DFT results

Ca₂CoC₂N₂ (C2/c), Mn replacing Co, sublattice concentration 1/4
functional: LDA
electronic density of states near the Fermi level (within about 0.4 eV): 0.259 states/eV per atom
net magnetic moment of the simulation cell (spin only): 0.000 μB
maximum spin magnetic moment on a single atom: 0.000 μB

In2GaP2As (Pm), neutral In vacancy (site 2 of 4), 24-atom cell, from the pure elements
functional: GGA-PBEsol
ΔEf: 3.78 eV

SnSi₃CGe₃ (R3m), Ga replacing Sn, sublattice concentration 1/4
functional: HSE
remark: doubtful: it includes the strain energy of another functional's geometry
substitutional energy: 0.16 eV

Pd4Ag5Sn3 (P3m1), Bi substituting for Sn (next to 6 Ag and 6 Sn), 1 in 12
functional: BEEF-vdW
electronic density of states near the Fermi level (within about 0.4 eV): 0.348 states/eV per atom

RbCoO₆I (P312)
functional: PBEsol+DMFT
largest paramagnetic-state d-shell local moment at long times: 0.982 μB
largest instantaneous d-shell magnetic moment: 1.546 μB

Ti-Ni-Sn compound Ti₂Ni₂Sn (P4₂/mnm), (1 0 0) face, 10.1 Å thin film
functional: HISS
theoretical band-gap energy: 0.00 eV

Ba₃Mg₂As₄ (barium magnesium arsenide) (C2/m), Rb replacing Ba (6-fold site), sublattice concentration 1/12
functional: MACE-MPA-0 (machine-learned potential)
substitutional energy: 1.54 eV

B₄PAs₂Sb(11-20) (R3m), 6.8 Å thin film
functional: r2SCAN+rVV10
surface formation energy: 1.55 J/m²